Computed values

[r2SCAN+rVV10] La2SnPbO2 in P4mm: alloy formation enthalpy from the P4/nmm parent compounds LaSnO and LaPbO = 3.218 meV atom⁻¹
[HSE06+BSE] monoclinic BaZrSi₂O₇ in C2, #5: binding energy E_b of the lowest-energy direct exciton = 1.388 eV, energy of the first bright exciton = 5.099 eV, refractive index at λ = 589 nm from the Bethe–Salpeter equation = 1.929
[HSE06] orthorhombic BaMg in Pmma, #51: theoretical bandgap = 0.00 eV
[PBEsol] tetragonal NaSr₂SbO in P4/mmm, #123: lowest zone-center optical phonon frequency (negative if imaginary) = 78.61 cm^-1
[r2SCAN+rVV10] Sn2Ge3 in Imm2: cell volume per atom = 27.3 Å³ per atom
[MS1] orthorhombic Sr₂AgAuPd₂Si₄ in C222, #21: ΔH_f = -0.51 eV per atom
[HSE06] cubic PtAg in Pm3̄m, #221: cell volume per atom = 16.3 Å³ per atom
[PBEsol] Al3SeS in P2/m: cell volume per atom = 19.2 Å³ per atom
[N12-SX] monoclinic Na₂TlInBr₄ in P2/m, #10, under uniaxial strain of +3% in the [100] direction: theoretical bandgap = 3.43 eV
[MACE-MPA-0 (machine-learned potential)] monoclinic Sc₄Pd₃PtZn₂ in Cm, #8: polycrystalline transverse sound velocity = 1.915 km/s, Debye temperature derived from elastic moduli = 243.3 K
[HLE17] tetragonal Ga₂AlP₂Sb in I4̄m2, #119: electron effective mass m* = 0.12 m0
[PBEsol] tetragonal BaPdGe₃ in I4mm, #107, under uniaxial strain of -3% in the [110] direction: lowest zone-center optical phonon frequency (negative if imaginary) = 98.15 cm^-1
[PBEsol] CsRbK2BeAs2 in R3m: orientationally averaged effective hole mass (harmonic average) = 1.417 m0, shear modulus (VRH average) = 5.51 GPa, VRH Young's modulus = 14.80 GPa, highest phonon frequency at q = 0 for the cell used in the calculation = 775.4 cm^-1, alloy formation enthalpy from the R3̄m parent compounds Cs₂K₂BeAs₂ and Rb₂K₂BeAs₂ = 3.178 meV atom⁻¹, ν_VRH = 0.343
[SevenNet-l3i5 (machine-learned potential)] orthorhombic PdIrGe₂ in Pmc2₁, #26: K_0 = 127 GPa
[HLE16] cubic beryllium peroxide in Pa3̄, #205 (remark: doubtful): orientationally averaged effective hole mass (harmonic average) = 1.308 m0
[r2SCAN] tetragonal SrCuIn₂Ge in I4mm, #107: ΔH_f = -0.42 eV per atom
[mBEEF] Pt2Fe5Pd in I4/mmm: cell volume per atom = 13.2 Å³ per atom
[PET-MAD-S 1.6 (machine-learned potential)] PbSiN2 in I-42d, on the lattice of CaSiN2 (remark: without LO-TO splitting): top zone-centre optical mode = 1086 cm^-1
[PBEsol] SrPdH4 in Immm: K_0 = 40 GPa
[HSE06] hexagonal zirconium disilicide in P6₄22, #181, with the lattice vectors of TaSi₂: theoretical bandgap = 0.00 eV; vs measured: unstrained ZrSi2 (phase not stated): band gap 0 eV (metallic, no gap)
[PBEsol] rhombohedral bismuth ferrite, (0001)-plane biaxial strain: -3% (remark: without LO-TO splitting): top zone-centre optical mode = 595 cm^-1; vs measured: unstrained BiFeO3 (R3c): highest zone-centre phonon 598.84 cm⁻¹ (E mode, highest Raman-active mode)
[PBEsol] Ni2B in I4/mcm, at 1.5 GPa: theoretical bandgap = 0.00 eV; vs measured: Ni2B (I4/mcm) at ambient pressure: band gap 0 eV (metallic, no gap)
[PET-OMAD-S (machine-learned potential)] orthorhombic Sr₄AsP in Cmcm, #63: cell volume per atom = 30.7 Å³ per atom
[HSE06] hexagonal Pd₃In₂Ge in P6/mmm, #191: N(E) within ~0.2 eV of E_F = 0.406 states/eV per atom